Relaxed structures from a DFT study of the etch step NF3(g) → 2 F (each on 3 Ni) + NF (on 3 Ni) (NF3 breaking its N-F bond) on bare Ni(111)

They can include metastable forms and reference structures, such as a clean host or a free molecule. Learned potentials proposed many of the starting structures, and made any amorphous part.

A slab (F3NNi64, net moment 50.4 μB), relaxed in r2SCAN+rVV10 with the first 32 atoms held:
68
Lattice="9.8011 0 0 -4.9006 8.488 0 0 0 22.5" pbc="T T F"
Ni 0 1.415 6
Ni 2.45 1.415 6
Ni 4.901 1.415 6
Ni 7.351 1.415 6
Ni -1.225 3.537 6
Ni 1.225 3.537 6
Ni 3.675 3.537 6
Ni 6.126 3.537 6
Ni -2.45 5.659 6
Ni 0 5.659 6
Ni 2.45 5.659 6
Ni 4.901 5.659 6
Ni -3.675 7.781 6
Ni -1.225 7.781 6
Ni 1.225 7.781 6
Ni 3.675 7.781 6
Ni 1.225 0.707 8.001
Ni 3.675 0.707 8.001
Ni 6.126 0.707 8.001
Ni 8.576 0.707 8.001
Ni 0 2.829 8.001
Ni 2.45 2.829 8.001
Ni 4.901 2.829 8.001
Ni 7.351 2.829 8.001
Ni -1.225 4.951 8.001
Ni 1.225 4.951 8.001
Ni 3.675 4.951 8.001
Ni 6.126 4.951 8.001
Ni -2.45 7.073 8.001
Ni 0 7.073 8.001
Ni 2.45 7.073 8.001
Ni 4.901 7.073 8.001
Ni -1.219 2.118 9.987
Ni 1.231 2.116 9.985
Ni 3.682 2.117 9.99
Ni 6.132 2.116 9.988
Ni -2.442 4.241 9.986
Ni 0.004 4.242 9.988
Ni 2.457 4.24 9.99
Ni 4.907 4.24 9.989
Ni -3.668 6.363 9.99
Ni -1.219 6.376 10.02
Ni 1.23 6.363 9.989
Ni 3.682 6.362 9.989
Ni -4.892 8.485 9.988
Ni -2.431 8.478 10.019
Ni -0.005 8.477 10.021
Ni 2.455 8.485 9.985
Ni 0.006 1.412 11.971
Ni 2.448 1.432 11.96
Ni 4.918 1.43 11.966
Ni 7.361 1.411 11.971
Ni -1.218 3.529 11.971
Ni 1.233 3.532 11.973
Ni 3.683 3.537 11.974
Ni 6.134 3.533 11.973
Ni -2.456 5.634 11.961
Ni 0.021 5.636 11.965
Ni 2.463 5.652 11.974
Ni 4.904 5.652 11.975
Ni -3.689 7.774 11.964
Ni 1.257 7.774 11.961
Ni 3.683 7.776 11.973
Ni -1.217 7.776 12.144
N -1.216 7.776 14.106
F 4.325 0.351 14.745
F -0.617 6.687 14.741
F -2.46 7.799 14.739

A slab (F3NNi64, net moment 50.4 μB), relaxed in r2SCAN+rVV10 with the first 32 atoms held:
68
Lattice="9.8011 0 0 -4.9006 8.488 0 0 0 22.5" pbc="T T F"
Ni 0 1.415 6
Ni 2.45 1.415 6
Ni 4.901 1.415 6
Ni 7.351 1.415 6
Ni -1.225 3.537 6
Ni 1.225 3.537 6
Ni 3.675 3.537 6
Ni 6.126 3.537 6
Ni -2.45 5.659 6
Ni 0 5.659 6
Ni 2.45 5.659 6
Ni 4.901 5.659 6
Ni -3.675 7.781 6
Ni -1.225 7.781 6
Ni 1.225 7.781 6
Ni 3.675 7.781 6
Ni 1.225 0.707 8.001
Ni 3.675 0.707 8.001
Ni 6.126 0.707 8.001
Ni 8.576 0.707 8.001
Ni 0 2.829 8.001
Ni 2.45 2.829 8.001
Ni 4.901 2.829 8.001
Ni 7.351 2.829 8.001
Ni -1.225 4.951 8.001
Ni 1.225 4.951 8.001
Ni 3.675 4.951 8.001
Ni 6.126 4.951 8.001
Ni -2.45 7.073 8.001
Ni 0 7.073 8.001
Ni 2.45 7.073 8.001
Ni 4.901 7.073 8.001
Ni -1.218 2.116 9.986
Ni 1.232 2.118 9.987
Ni 3.683 2.115 9.988
Ni 6.133 2.117 9.989
Ni -2.443 4.24 9.989
Ni 0.009 4.242 9.988
Ni 2.455 4.242 9.985
Ni 4.907 4.24 9.989
Ni -3.669 6.362 9.989
Ni -1.217 6.363 9.989
Ni 1.233 6.376 10.02
Ni 3.681 6.363 9.989
Ni -4.896 8.485 9.988
Ni -2.441 8.485 9.986
Ni 0.019 8.476 10.019
Ni 2.445 8.478 10.021
Ni 0.011 1.411 11.972
Ni 2.456 1.411 11.972
Ni 4.9 1.43 11.964
Ni 7.371 1.432 11.962
Ni -1.217 3.532 11.974
Ni 1.234 3.529 11.972
Ni 3.684 3.532 11.973
Ni 6.135 3.537 11.974
Ni -0.004 5.635 11.966
Ni 2.472 5.634 11.96
Ni -2.446 5.652 11.974
Ni 4.913 5.651 11.973
Ni -3.666 7.776 11.975
Ni -1.24 7.775 11.961
Ni 3.706 7.774 11.965
Ni 1.234 7.776 12.145
N 1.235 7.775 14.108
F 5.72 0.458 14.743
F 0.429 6.829 14.744
F 2.457 7.549 14.742
